{"compound": "SnZnSeTe", "space_group": "P4/mmm", "method": "DFT-LDA", "average volume per atom [Å^3/atom]": 24.1}